Calculated properties

W replacing Si at a (011) twin boundary in NiSi (MnP-type), segregant areal density 3.01 nm^-2
functional: r2SCAN + Landauer transport
remark: this method missed its lab check on pure metals' clean boundaries; the solute changed the boundary's structure; may not be converged
specific resistance added to the clean boundary's: 1.15 fΩ m²
specific resistance: 2.99 fΩ m²
mean electron reflection probability: 62.8 %
Landauer conductance per area: 0.2098 ×10¹⁵ S/m²

Ru (space group #194), periodically ordered alloy containing 1 Y_Ru per 16 Ru lattice sites, electrically neutral P-6m2 cell of Ru15Y, tensile test along [0001], fully relaxed apart from the imposed strain
functional: DFT (r2SCAN)
remark: run without spin, though a magnetic state lies lower at the highest stress
transverse strain (perpendicular to the load and to [2-1-10], at 1% tensile strain): -0.2 %
transverse strain (perpendicular to the load and to [2-1-10], at 2.5% tensile strain): -0.6 %
transverse strain (perpendicular to the load and to [2-1-10], at 5% tensile strain): -1.1 %
transverse strain (perpendicular to the load and to [2-1-10], at 7.5% tensile strain): -1.5 %
transverse strain (perpendicular to the load and to [2-1-10], at 10% tensile strain): -2.0 %
transverse strain (perpendicular to the load and to [2-1-10], at 12.5% tensile strain): -2.4 %

W(NtBu)2(NMe2)2 adsorbed on bare TiN(111), ending in Ti, non-dissociative adsorption, θ = 0.68 nm⁻²
functional: r2SCAN+rVV10
remark: partly dissociated, with a bond stretched by over 18%; may include a change of the slab's magnetic state; the slab's magnetism is unchecked; the slab's magnetism is probably much exaggerated; at best metastable, as a reacted form is lower in r2SCAN+rVV10
largest change in C-H bond length on adsorption: 0.038 Å

hexagonal WC (space group #187), Pt diffusion via vacancies, W-site species + V_W pair, chemical-potential range cut off by elemental precipitation or spontaneous vacancies, stability against other compounds not imposed
functional: RPBE on r2SCAN geometries
remark: the same calculation in r2SCAN missed its lab check; diffusion in real samples may be far faster
activation energy of diffusion with equilibrium vacancies (W-rich): 9.12 eV
activation energy of diffusion with equilibrium vacancies (C-rich): 8.72 eV